DFT results

At the HSE06 level, a pair made of a N dopant on an O site and a Zr dopant on a La site (N_O–Zr_La) in A-type lanthanum oxide (most favourable atomic arrangement for each defect charge) (remark: the supercell may bias an open shell's anisotropy; its two charges lie on unlike sites or axes; not checked against measurements) shows a Fermi level above EV at which the stable charge state changes between +3 and 0, for a hydrostatic volume change of -1.5% of 2.018 eV, a Fermi level above EV at which the stable charge state changes between +3 and 0, for a hydrostatic volume change of +1.5% of 2.073 eV, a defect level E(+3/0) − Ev, (001) biaxial strain of -2% of 1.937 eV, a defect level E(+3/0) − Ev, (001) biaxial strain of +2% of 2.063 eV, a (+3/0) charge transition level above the VBM at -1% strain under uniaxial stress along [100], most favorable defect orientation of 2.011 eV and a (+3/0) charge transition level above the VBM at +1% strain under uniaxial stress along [100], most favorable defect orientation of 2.045 eV.

According to HSE06, a pair made of a C dopant on a N site and a N-on-O antisite defect (C_N–N_O) in sinoite (disilicon dinitride oxide) (most favourable atomic arrangement for each defect charge) (remark: the supercell may bias an open shell's anisotropy; not checked against measurements) has a Fermi level above EV at which the stable charge state changes between +1 and 0, for a hydrostatic volume change of -1.5% of 0.876 eV, a Fermi level above EV at which the stable charge state changes between +1 and 0, for a hydrostatic volume change of +1.5% of 0.800 eV, a defect level E(+1/0) − Ev, (001) biaxial strain of -2% of 0.966 eV, a defect level E(+1/0) − Ev, (001) biaxial strain of +2% of 0.793 eV, a Fermi level above EV at which the stable charge state changes between +1 and 0, at -1% strain under uniaxial stress along [100] of 0.854 eV and a Fermi level above EV at which the stable charge state changes between +1 and 0, at +1% strain under uniaxial stress along [100] of 0.813 eV.

According to HSE06, S on O's site next to interstitial Na in alpha-quartz SiO2 (P3221) (in its lowest form at each charge) (remark: the supercell may bias an open shell's anisotropy; depends on the cell's size; not checked against measurements) has a Fermi level above EV at which the stable charge state changes between 0 and -1, for a hydrostatic volume change of -1.5% of 5.512 eV, a Fermi level above EV at which the stable charge state changes between 0 and -1, for a hydrostatic volume change of +1.5% of 5.483 eV, a defect level E(0/-1) − Ev, (001) biaxial strain of +2% of 5.490 eV, a (0/-1) charge transition level above the VBM at -1% strain under uniaxial stress along [100], most favorable defect orientation of 5.492 eV and a (0/-1) charge transition level above the VBM at +1% strain under uniaxial stress along [100], most favorable defect orientation of 5.509 eV.

According to HSE06, a pair made of a F dopant on an O site and a F dopant on an O site (F_O–F_O) in bixbyite scandium oxide (most favourable atomic arrangement for each defect charge) (remark: the supercell may bias an open shell's anisotropy; not checked against measurements) has a Fermi level above EV at which the stable charge state changes between 0 and -1, for a hydrostatic volume change of -1.5% of 5.445 eV, a Fermi level above EV at which the stable charge state changes between 0 and -1, for a hydrostatic volume change of +1.5% of 5.363 eV, a (0/-1) transition level above the valence band maximum under -2% biaxial (001) in-plane strain, for the lowest-energy orientation of 5.426 eV, a (0/-1) transition level above the valence band maximum under +2% biaxial (001) in-plane strain, for the lowest-energy orientation of 5.259 eV, a (0/-1) charge transition level above the VBM at -1% strain under uniaxial stress along [110], most favorable defect orientation of 5.397 eV and a (0/-1) charge transition level above the VBM at +1% strain under uniaxial stress along [110], most favorable defect orientation of 5.370 eV.

At the HSE06 level, a pair made of a Ga dopant on a Si site and a Ga dopant on a Si site (Ga_Si–Ga_Si) in 4H-silicon carbide (most favourable atomic arrangement for each defect charge) (remark: the pair may not be bound; not checked against measurements) shows a Fermi level above EV at which the stable charge state changes between -1 and -2, for a hydrostatic volume change of -1.5% of 1.103 eV, a Fermi level above EV at which the stable charge state changes between -1 and -2, for a hydrostatic volume change of +1.5% of 1.075 eV, a defect level E(-1/-2) − Ev, (001) biaxial strain of -2% of 1.141 eV, a defect level E(-1/-2) − Ev, (001) biaxial strain of +2% of 0.890 eV, a (-1/-2) charge transition level above the VBM at -1% strain under uniaxial stress along [100], most favorable defect orientation of 1.112 eV and a (-1/-2) charge transition level above the VBM at +1% strain under uniaxial stress along [100], most favorable defect orientation of 1.063 eV.

At the HSE06 level, a pair made of a N dopant on an O site and a Na dopant on a Mg site (N_O–Na_Mg) in rock-salt magnesium oxide (most favourable atomic arrangement for each defect charge) (remark: the supercell may bias an open shell's anisotropy; not checked against measurements) shows a Fermi level above EV at which the stable charge state changes between +3 and 0, for a hydrostatic volume change of -1.5% of 0.699 eV, a Fermi level above EV at which the stable charge state changes between +3 and 0, for a hydrostatic volume change of +1.5% of 0.875 eV, a (+3/0) transition level above the valence band maximum under -2% biaxial (001) in-plane strain, for the lowest-energy orientation of 0.629 eV, a (+3/0) transition level above the valence band maximum under +2% biaxial (001) in-plane strain, for the lowest-energy orientation of 0.958 eV, a (+3/0) charge transition level above the VBM at -1% strain under uniaxial stress along [110], most favorable defect orientation of 0.729 eV and a (+3/0) charge transition level above the VBM at +1% strain under uniaxial stress along [110], most favorable defect orientation of 0.791 eV.

At the HSE06 level, a pair made of a Ca dopant on a Ga site and a Zn dopant on a Ga site (Ca_Ga–Zn_Ga) in β-gallium oxide (C2/m) (most favourable atomic arrangement for each defect charge) (remark: the pair may not be bound; the supercell may bias an open shell's anisotropy; its two charges lie on unlike sites or axes; not checked against measurements) shows a Fermi level above EV at which the stable charge state changes between -1 and -2, for a hydrostatic volume change of -1.5% of 1.561 eV, a Fermi level above EV at which the stable charge state changes between -1 and -2, for a hydrostatic volume change of +1.5% of 1.540 eV, a defect level E(-1/-2) − Ev, (001) biaxial strain of -2% of 1.524 eV, a defect level E(-1/-2) − Ev, (001) biaxial strain of +2% of 1.549 eV, a Fermi level above EV at which the stable charge state changes between -1 and -2, at -1% strain under uniaxial stress along [100] of 1.538 eV and a Fermi level above EV at which the stable charge state changes between -1 and -2, at +1% strain under uniaxial stress along [100] of 1.567 eV.

At the HSE06 level, a pair made of a Lu dopant on a Hf site and a Sn dopant on a Hf site (Lu_Hf–Sn_Hf) in m-hafnium oxide (most favourable atomic arrangement for each defect charge) (remark: the supercell may bias an open shell's anisotropy; not checked against measurements) shows a Fermi level above EV at which the stable charge state changes between +1 and 0, for a hydrostatic volume change of -1.5% of 0.288 eV, a Fermi level above EV at which the stable charge state changes between +1 and 0, for a hydrostatic volume change of +1.5% of 0.329 eV, a defect level E(+1/0) − Ev, (001) biaxial strain of -2% of 0.356 eV, a defect level E(+1/0) − Ev, (001) biaxial strain of +2% of 0.338 eV, a Fermi level above EV at which the stable charge state changes between +1 and 0, at -1% strain under uniaxial stress along [100] of 0.306 eV and a Fermi level above EV at which the stable charge state changes between +1 and 0, at +1% strain under uniaxial stress along [100] of 0.313 eV.

According to HSE06, Ge on Al's site next to Mg on Al's site in alpha-Al2O3 (R-3c) (in its lowest form at each charge) (remark: the supercell may bias an open shell's anisotropy; not checked against measurements) has a Fermi level above EV at which the stable charge state changes between +1 and 0, for a hydrostatic volume change of -1.5% of 0.174 eV, a Fermi level above EV at which the stable charge state changes between +1 and 0, for a hydrostatic volume change of +1.5% of 0.245 eV, a defect level E(+1/0) − Ev, (001) biaxial strain of +2% of 0.127 eV, a (+1/0) charge transition level above the VBM at -1% strain under uniaxial stress along [100], most favorable defect orientation of 0.219 eV and a (+1/0) charge transition level above the VBM at +1% strain under uniaxial stress along [100], most favorable defect orientation of 0.205 eV.

At the HSE06 level, a pair made of a Ga dopant on a Zn site and a N dopant on an O site (Ga_Zn–N_O) in wurtzite zinc oxide (P6_3mc) (most favourable atomic arrangement for each defect charge) (remark: not checked against measurements) shows a Fermi level above EV at which the stable charge state changes between +1 and 0, for a hydrostatic volume change of -1.5% of 0.570 eV, a Fermi level above EV at which the stable charge state changes between +1 and 0, for a hydrostatic volume change of +1.5% of 0.641 eV, a defect level E(+1/0) − Ev, (001) biaxial strain of -2% of 0.447 eV, a defect level E(+1/0) − Ev, (001) biaxial strain of +2% of 0.763 eV, a (+1/0) charge transition level above the VBM at -1% strain under uniaxial stress along [100], most favorable defect orientation of 0.565 eV and a (+1/0) charge transition level above the VBM at +1% strain under uniaxial stress along [100], most favorable defect orientation of 0.612 eV.

At the HSE06 level, C on Ge's site next to a vacancy of Ge in diamond-cubic Ge (Fd-3m) (in its lowest form at each charge) (remark: the spin is unsure) shows a Fermi level above EV at which the stable charge state changes between 0 and -1, for a hydrostatic volume change of -1.5% of 0.172 eV, a Fermi level above EV at which the stable charge state changes between 0 and -1, for a hydrostatic volume change of +1.5% of 0.168 eV, a (0/-1) transition level above the valence band maximum under -2% biaxial (001) in-plane strain, for the lowest-energy orientation of 0.204 eV, a (0/-1) transition level above the valence band maximum under +2% biaxial (001) in-plane strain, for the lowest-energy orientation of 0.047 eV, a (0/-1) charge transition level above the VBM at -1% strain under uniaxial stress along [110], most favorable defect orientation of 0.187 eV and a (0/-1) charge transition level above the VBM at +1% strain under uniaxial stress along [110], most favorable defect orientation of 0.150 eV.

At the HSE06 level, a pair made of Bi at a substitutional site and a native Si interstitial (Bi_Si–Si_i) in silicon-I (most favourable atomic arrangement for each defect charge) shows a Fermi level above EV at which the stable charge state changes between +1 and 0, for a hydrostatic volume change of -1.5% of 0.618 eV, a Fermi level above EV at which the stable charge state changes between +1 and 0, for a hydrostatic volume change of +1.5% of 0.609 eV, a (+1/0) transition level above the valence band maximum under -2% biaxial (001) in-plane strain, for the lowest-energy orientation of 0.090 eV, a (+1/0) transition level above the valence band maximum under +2% biaxial (001) in-plane strain, for the lowest-energy orientation of 0.213 eV, a (+1/0) charge transition level above the VBM at -1% strain under uniaxial stress along [110], most favorable defect orientation of 0.467 eV and a (+1/0) charge transition level above the VBM at +1% strain under uniaxial stress along [110], most favorable defect orientation of 0.502 eV.

At the HSE06 level, a pair made of a Hf dopant on a Si site and a P dopant on a Si site (Hf_Si–P_Si) in β-silicon nitride (most favourable atomic arrangement for each defect charge) (remark: its two charges lie on unlike sites or axes; not checked against measurements) shows a Fermi level above EV at which the stable charge state changes between -1 and -3, for a hydrostatic volume change of -1.5% of 4.651 eV, a Fermi level above EV at which the stable charge state changes between -1 and -3, for a hydrostatic volume change of +1.5% of 4.594 eV, a defect level E(-1/-3) − Ev, (001) biaxial strain of -2% of 4.796 eV, a defect level E(-1/-3) − Ev, (001) biaxial strain of +2% of 4.438 eV, a (-1/-3) charge transition level above the VBM at -1% strain under uniaxial stress along [100], most favorable defect orientation of 4.673 eV and a (-1/-3) charge transition level above the VBM at +1% strain under uniaxial stress along [100], most favorable defect orientation of 4.684 eV.

At the HSE06 level, Sr on Zr's site next to a vacancy of O in monoclinic ZrO2 (P21/c) (in its lowest form at each charge) (remark: the supercell may bias an open shell's anisotropy; not checked against measurements) shows a Fermi level above EV at which the stable charge state changes between -1 and -2, for a hydrostatic volume change of -1.5% of 4.899 eV, a Fermi level above EV at which the stable charge state changes between -1 and -2, for a hydrostatic volume change of +1.5% of 4.838 eV, a defect level E(-1/-2) − Ev, (001) biaxial strain of -2% of 5.059 eV, a defect level E(-1/-2) − Ev, (001) biaxial strain of +2% of 4.730 eV, a Fermi level above EV at which the stable charge state changes between -1 and -2, at -1% strain under uniaxial stress along [100] of 4.904 eV and a Fermi level above EV at which the stable charge state changes between -1 and -2, at +1% strain under uniaxial stress along [100] of 4.823 eV.

According to HSE06, S on As's site next to a vacancy of Ga in zinc-blende GaAs (F-43m) (in its lowest form at each charge) has a Fermi level above EV at which the stable charge state changes between -1 and -2, for a hydrostatic volume change of -1.5% of 0.489 eV, a Fermi level above EV at which the stable charge state changes between -1 and -2, for a hydrostatic volume change of +1.5% of 0.511 eV, a (-1/-2) transition level above the valence band maximum under +2% biaxial (001) in-plane strain, for the lowest-energy orientation of 0.416 eV, a (-1/-2) charge transition level above the VBM at -1% strain under uniaxial stress along [110], most favorable defect orientation of 0.472 eV and a (-1/-2) charge transition level above the VBM at +1% strain under uniaxial stress along [110], most favorable defect orientation of 0.484 eV.

At the HSE06 level, Be on Ga's site next to P on N's site in wurtzite GaN (P63mc) (in its lowest form at each charge) (remark: not checked against measurements) shows a Fermi level above EV at which the stable charge state changes between +1 and 0, for a hydrostatic volume change of -1.5% of 0.805 eV, a Fermi level above EV at which the stable charge state changes between +1 and 0, for a hydrostatic volume change of +1.5% of 0.846 eV, a defect level E(+1/0) − Ev, (001) biaxial strain of -2% of 0.841 eV, a defect level E(+1/0) − Ev, (001) biaxial strain of +2% of 0.716 eV, a (+1/0) charge transition level above the VBM at -1% strain under uniaxial stress along [100], most favorable defect orientation of 0.896 eV and a (+1/0) charge transition level above the VBM at +1% strain under uniaxial stress along [100], most favorable defect orientation of 0.889 eV.